Sn2GeSi3N8 [Pm], +2.4% uniaxial strain along [001] by GGA-PBE (remark: doubtful) → hole mass (harmonic mean over directions) 3.038 m_e
MoTe4Br, free-standing 2D crystal, +2% uniaxial strain in its plane, at right angles to a shortest lattice vector by GGA-PBEsol → lattice constant a 6.766 Å, lattice constant b 16.02 Å, mean distance to the nearest neighbour 2.748 Å, height between the outermost atoms 4.488 Å, shortest distance from Te to its first shell of neighbours 2.695 Å, longest distance from Te to its first shell of neighbours 2.926 Å
B1 strontium sulfide by PBE+D3(BJ) → calculated smallest direct gap 2.889 eV [expt.: smallest direct gap = 4.83 eV (NaCl structure, 2 K, at X)]
Mn6Zn2BN [P4/mmm] by MACE-MPA-0 (machine-learned potential) → elastic constant C44 70.97 GPa